corundum (aluminum(III) oxide), Ca-Ca pair (Ca_Al–Ca_Al), -1 charge state, S = 1/2, symmetry close to C1
functional: DD-PBE0 on HSE06 geometries
total net spin on aluminum atoms: -0.01 electrons
total net spin on calcium atoms: 0.01 electrons
total net spin on oxygen atoms: 1.00 electrons